Computed values

With rev-vdW-DF2, we obtain for Ti(N(CH3)2)2CpN adsorbed on N/Ti-terminated TiN(100) a d_min(Ti–N), adsorbate Ti to surface N of 2.00 Å, a minimum Ti(ads)-Ti(surf) bond distance of 2.79 Å, a d_min(N–Ti), adsorbate N to surface Ti of 1.84 Å, a longest Ti-N bond length in the adsorbate of 2.27 Å, a C–N bond length in the adsorbate of 1.47 Å and a longest C–C bond in the adsorbed species of 1.45 Å.